Compound, Case, Theory, Remark, log10[uptake rate on Ru(0001) / uptake rate on SiOCH] at 150 °C
"clean Ru(0001) vs. methylated amorphous SiO2 as a proxy for SiOCH, with Si-CH3 and OH densities of 2.8 and 1.4 nm⁻²", "initial uptake of tricarbonyl(trimethylenemethane)ruthenium after the inhibitor C6H6 (100 Pa; a layer with a one-molecule gap in each cell wherever it stays), 10 Pa precursor partial pressure", transition-state theory on optB88-vdW//r2SCAN+rVV10 (no better than guessing on published processes), "r2SCAN+rVV10 missed its lab check on sticking probabilities; first steps on ideal surfaces, not a film's selectivity; one patch of a glass that a learned potential made; the slab may have a lower form; this approach missed its lab check on selectivity; uptake on Ru(0001) may be too high; uptake on SiOCH may be too low", 8.2